## epsilon-iron monosilicide, -4.5% strain applied along the [111] axis
HSEsol results
remark: doubtful: the step to a band edge, which was taken from another method's bands, may not hold here
calculated band gap: 1.21 eV
expt.: unstrained FeSi (ε, B20, P213): band gap = 0.06 eV

## ordered Zn0.75Cd0.25Br2, 2D sheet
HSE06 results
calculated band gap: 4.73 eV

## MgSiN2 [P3m1]
GW (G₀W₀@PBE) results
calculated band gap: 2.81 eV
expt.: MgSiN2 (Pna21): band gap = 5.6 eV (X-ray emission and absorption)

## B1 indium monoarsenide
HSE03 results
calculated band gap: 0.00 eV
expt.: InAs (sphalerite, F-43m): band gap = 0.36 eV (at Γ)